Calculated properties

When arsenic replacing selenium (AsSe) in monoclinic Pb3 S2 Se1 (space group C2/c, monoclinic) (1/6 substitution) is calculated with PBEsol, the calculated HOMO-LUMO gap is 0.000 eV.
When a neutral tin vacancy (VSn) in orthorhombic calcium tin fluoride (Ca$_3$SnF$_2$) (space group Cmcm, orthorhombic) (calculated in a cell of 24 atoms) is calculated with AM05 (remark: doubtful: the moment doesn't fit the electron count, so bands are partly filled on this k-mesh), the calculated HOMO-LUMO gap is 0.000 eV.
When orthorhombic silver thioarsenate (Ag$_3$AsS$_4$) (space group Pmn2$_1$, orthorhombic) is calculated with r²SCAN, the calculated HOMO-LUMO gap is 0.846 eV.
When a neutral Si vacancy in Tl2MnSiSe4 (space group I-42m) (32-atom cell) is calculated with HSE06 (remark: not the ground state), the calculated HOMO-LUMO gap is 0.000 eV, the net μ$_{spin}$ per cell is 16 μB and the largest atomic spin magnetic moment is 4.416 μB.
We ran r²SCAN on cadmium replacing silicon (CdSi) in hexagonal tungsten disilicide (1/18 substitution) and found that its calculated HOMO-LUMO gap is 0.000 eV.
We ran HSE06 on a neutral Ge vacancy (next to 1 Ge, 2 Si and 1 Sn) in Si5Ge4Sn (space group Cm) (30-atom cell) and found that its calculated HOMO-LUMO gap is 0.000 eV.
We ran PBEsol on a neutral arsenic antisite on the cadmium site (AsCd) in chalcopyrite cadmium germanium arsenide (space group I$\bar{4}$2d, tetragonal) (calculated in a cell of 32 atoms) and found that its calculated HOMO-LUMO gap is 0.000 eV.
When phosphorus replacing sulfur (PS) (4-fold site) in a sheet of H1 Rh1 S2 (1/16 substitution) is calculated with PBEsol, the calculated HOMO-LUMO gap is 0.000 eV.
We ran PBEsol on a neutral phosphorus antisite on the indium site (PIn) (site 1 of 7) in triclinic As1 In7 P6 (space group P1, triclinic) (calculated in a cell of 28 atoms) and found that its calculated HOMO-LUMO gap is 0.000 eV.
When Ir substituting for Sn in rutile SnO2 (space group P42/mnm) (1 in 8) is calculated with BEEF-vdW, the calculated HOMO-LUMO gap is 0.097 eV.
We ran HSE06 on copper replacing magnesium (CuMg) (site 2 of 2) in triclinic Mg1 O5 Si1 Ti1 (space group P1, triclinic) (1/4 substitution) and found that its calculated HOMO-LUMO gap is 3.885 eV, its net μ$_{spin}$ per cell is 1 μB and its largest atomic spin magnetic moment is 0.757 μB.
We ran HSE06 on In substituting for Zn in Cu2ZnSiSe2Te2 (space group C2) (25% In) and found that its calculated HOMO-LUMO gap is 0.000 eV.
When monoclinic titanium vanadium chloride (TiVCl$_6$) (space group C2/m, monoclinic) is calculated with vdW-DF-cx, the calculated HOMO-LUMO gap is 0.085 eV.
We ran HSE06 on a neutral arsenic vacancy (VAs) (site 3 of 4) in orthorhombic As5 Ga8 Sb3 (space group Pmm2, orthorhombic) (calculated in a cell of 32 atoms) and found that its calculated HOMO-LUMO gap is 0.000 eV.
When As substituting for Se (site 1 of 3) in MgHg4Se5 (space group F222) (1 in 15) is calculated with r²SCAN, the calculated HOMO-LUMO gap is 0.000 eV.
When a neutral silver antisite on the platinum site (AgPt) (6-fold site) in trigonal platinum silver selenide (Pt$_2$AgSe$_3$) (space group P$\bar{3}$m1, trigonal) (calculated in a cell of 36 atoms) is calculated with r²SCAN+rVV10, the calculated HOMO-LUMO gap is 0.000 eV.
When Sn6SiGe7 (space group R3m) is calculated with r²SCAN+rVV10, the calculated HOMO-LUMO gap is 0.000 eV.
We ran r²SCAN+D3(BJ)-ATM on niobium replacing titanium (NbTi) in orthorhombic C4 Si3 Ti1 (space group Amm2, orthorhombic) (1/6 substitution) (remark: doubtful: a missing or small moment may come from starting with too little spin, or none) and found that its calculated HOMO-LUMO gap is 0.000 eV.
We ran HSE06 on a neutral Ge vacancy (next to 4 Ge) in SnGe2C (space group P-6m2) (32-atom cell) and found that its calculated HOMO-LUMO gap is 0.000 eV.
When a neutral sodium vacancy (VNa) in monoclinic Cr1 Na1 O6 Si2 (space group C2/c, monoclinic) (calculated in a cell of 40 atoms) is calculated with HSE06 (remark: doubtful: the k-mesh, or the interpolation on it, may be too coarse), the calculated HOMO-LUMO gap is 0.121 eV.
We ran LDA on arsenic replacing tellurium (AsTe) (next to 4 Hg) in tetragonal cadmium mercury zinc telluride (Cd$_2$Hg$_2$ZnTe$_5$) (space group I$\bar{4}$m2, tetragonal) (20% As-doped) and found that its calculated HOMO-LUMO gap is 0.000 eV.
When a neutral silicon vacancy (VSi) (site 7 of 11) in monoclinic Ge5 Si11 (space group Cm, monoclinic) (calculated in a cell of 32 atoms) is calculated with r²SCAN, the calculated HOMO-LUMO gap is 0.000 eV.
We ran RS-DDH on gold replacing magnesium (AuMg) in tetragonal magnesium acetylide (MgC$_2$) (space group P4$_2$/mnm, tetragonal) (6.25% Au-doped) and found that its calculated HOMO-LUMO gap is 2.241 eV, its net μ$_{spin}$ per cell is 1 μB and its largest atomic spin magnetic moment is 0.466 μB.
We ran r²SCAN on niobium replacing tantalum (NbTa) in a sheet of tantalum ditelluride (TaTe$_2$) (1/12 substitution) (remark: doubtful: the cells may differ in a second way, such as a distortion that only some of them made, so their differences needn't come from the stated change) and found that its calculated HOMO-LUMO gap is 0.117 eV.
When a neutral indium antisite on the arsenic site (InAs) (site 7 of 7) in orthorhombic Al1 As7 In7 P1 (space group Pmm2, orthorhombic) (calculated in a cell of 32 atoms) is calculated with HSE06, the calculated HOMO-LUMO gap is 0.000 eV.
When hexagonal Mn-Al compound MnAl$_5$ (space group P$\bar{6}$2m, hexagonal) is calculated with HSE06, the calculated HOMO-LUMO gap is 0.056 eV.
We ran HISS on antimony replacing sulfur (SbS) (site 3 of 7) in monoclinic cadmium mercury zinc sulfide (Cd$_4$HgZn$_2$S$_7$) (space group Cm, monoclinic) (1/21 substitution) and found that its calculated HOMO-LUMO gap is 1.158 eV, its net μ$_{spin}$ per cell is 1 μB and its largest atomic spin magnetic moment is 0.291 μB.
When oxygen replacing nitrogen (ON) in antiperovskite Ti$_3$InN (1/8 substitution) is calculated with r²SCAN+D3(BJ), the calculated HOMO-LUMO gap is 0.000 eV.
When a neutral fluorine interstitial defect (F$_{\mathrm{i}}$) in perovskite ScVO$_3$ (calculated in a cell of 40 atoms) is calculated with HSE06, the calculated HOMO-LUMO gap is 0.722 eV, the net μ$_{spin}$ per cell is 15 μB and the largest atomic spin magnetic moment is 1.672 μB.
When gallium replacing zinc (GaZn) in tetragonal As1 La2 O2 Sb1 Zn2 (space group P4mm, tetragonal) (25% Ga-doped) is calculated with LDA, the calculated HOMO-LUMO gap is 0.000 eV.
When antimony replacing zinc (SbZn) in monoclinic O6 Sr2 Te1 Zn1 (space group C2/m, monoclinic) (1/4 substitution) is calculated with optB88-vdW, the calculated HOMO-LUMO gap is 0.000 eV.
When a neutral Al vacancy in Hf3Au2Al (space group Fd-3m) (24-atom cell) is calculated with HSE06, the calculated HOMO-LUMO gap is 0.000 eV.